| Crystal | Symmetry | Theory | Result |
|---|---|---|---|
| hexagonal Eu4OI6 | P6_3mc | HSE06 | theoretical least direct gap 3.21 eV; theoretical band gap with spin-orbit coupling 2.95 eV |
| rhombohedral LaPtCl | R-3m | r²SCAN+rVV10 shifted to the HSE06 gap | refractive index at 589 nm (across c) 4.35; refractive index at 589 nm (along c) 3.26 |
| monoclinic Sr3Zn4Ga2 | C2/m | r2SCAN | elastic constant (C46) -1.4 GPa |
| triclinic C18H10Cl2 | P-1 | r²SCAN+rVV10 shifted to the HSE06 gap | theoretical onset above band gap 0.05 eV; onset of direct absorption at 10 per μm 2.13 eV; direct absorption at 589 nm 8.3 per μm; efficiency of an ideal solar cell 0.5 μm thick by direct absorption 18.9 % |